Simulation summary

Crystal & Space group & System & Theory & Result \\
\hline
Zr$_2$OsPd$_2$Tl$_2$ & I4/mmm & - & DFT (r2SCAN) & density 11.78 g/cm³; energy above competing phases 111 meV/atom; cohesive energy 4.97 eV/atom; states at Fermi level 0.67 per eV per atom \\
Ta$_{49}$As$_6$Se$_{17}$ & Pmm2 & - & r2SCAN+rVV10 & formation energy -0.47 eV per atom \\
BaSi$_5$BO$_2$N$_7$ & P1 & interstitial Ar & the study of a defect (r2SCAN, against HSE06's band edges) & defect's formation energy in mid-gap, under the growth that favours it 4.28 eV; interstitial's formation energy in mid-gap, from its element 4.28 eV \\
MgAl$_4$As$_4$Te & Pmn2$_1$ & (010) slab & r2SCAN+rVV10 & surface energy 0.46 J/m² \\
CsIn$_2$SbTe$_2$ & P$\bar{4}$m2 & - & r2SCAN+rVV10 & density 5.36 g/cm³; energy above competing phases 30 meV/atom; cohesive energy 2.96 eV/atom \\
Al$_2$W$_3$N$_6$ & P6$_3$22 & - & DFT (r2SCAN) & volume 9.7 Å³ per atom \\
TiAg$_2$Au & P4/nmm & - & DFT (r2SCAN) & net magnetic moment 0.00 μB per atom \\
Tm$_3$Rh$_2$Ge$_2$ & Pbcm & (100) slab & RPBE & adsorption energy of C by RPBE 1.46 eV \\
Ba4Zn4Ge19 & I-42m & (101) surface & DFT (r2SCAN) & ionization potential 3.99 eV \\
Rb$_3$GdMgHfO$_6$ & C2 & - & DFT (r2SCAN) & volume 15.6 Å³ per atom \\
In$_3$GaO$_6$ & R3 & - & hybrid DFT (HSE06) & theoretical least direct gap 3.13 eV; theoretical band gap with spin-orbit coupling 3.06 eV; density 7.16 g/cm³; energy above competing phases 53 meV/atom \\
Zr2GeSiSbTe & Pmm2 & - & DFT (r2SCAN) & mean surface energy of the equilibrium shape 0.72 J/m²; share of the equilibrium shape on its main form of face 52 %; flatness of the equilibrium shape 2.48; elongation of the equilibrium shape 1; sphericity of the equilibrium shape 0.79; formation energy of a 5 nm particle -0.591 eV per atom \\